DFT results

| formula | theory | remark | result |
|---|---|---|---|
| I4/mmm VNi3 (001) on a Fm-3m Cu (110) substrate, lattice match 3 | r2SCAN+rVV10 | - | work of separation W_sep 4.12 J m-2; shortest nearest-neighbour distance across the interface 2.41 angstrom; work function difference (VNi3 minus Cu) 0.307 eV |
| R-3m Bi3Se4(0001) on I4/mmm PbF4(001) | r2SCAN+rVV10 | this method failed a lab check: work of separation | work of separation W_sep 1.36 J m-2 |
| Fm-3m Co2MnGe(100) on Pnma SrZrO3(010) | r2SCAN+rVV10 | this method failed a lab check: work of separation | work of separation W_sep 2.56 J m-2 |
| P6/mmm MgB2(0001) on Fd-3m ZrMo2(111) | r2SCAN+rVV10 | - | work of separation W_sep 7.51 J m-2; shortest nearest-neighbour distance across the interface 2.39 angstrom; work function difference (MgB2 minus ZrMo2) 2.52 eV |
| Fm-3m Ag(100) on Cmcm YGe3(001) | r2SCAN+rVV10 | - | work of separation W_sep 1.78 J m-2; shortest nearest-neighbour distance across the interface 2.52 angstrom; work function difference (Ag minus YGe3) 0.233 eV |
| P63/mmc MoSe2(0001) on P41212 TeO2(101) | r2SCAN+rVV10 | - | work of separation W_sep 0.269 J m-2; shortest nearest-neighbour distance across the interface 3.26 angstrom; interface dipole Δ -0.0546 eV |
| Fm-3m Au (111) on a P4_2/mnm TaO2 (100) substrate | r2SCAN+rVV10 | - | work of separation W_sep 0.863 J m-2; shortest nearest-neighbour distance across the interface 2.82 angstrom; work function difference (Au minus TaO2) 0.988 eV |
| Fm-3m NaCl (100) on a P-4m2 HgCdTe2 (100) [zincblende (110)] substrate | r2SCAN+rVV10 | - | work of separation W_sep 0.160 J m-2; shortest nearest-neighbour distance across the interface 3.28 angstrom; interface dipole Δ 0.112 eV |